(111)-oriented fcc Co surface, 14.2 Å slab by DFT-PBE => γ$_{surf}$ 2.07 J m⁻²; vs experimental value: Co (Fm-3m): mean surface energy = 1.95 J/m² (solid at melting point)
Pb$_3$Sn$_3$S$_3$Te$_2$Se (space group Cm, No. 8) by SevenNet-0 (machine-learned potential) => transverse acoustic velocity v$_T$ in polycrystalline form 1.243 km s⁻¹, Θ$_D$ (elastic) 134.9 K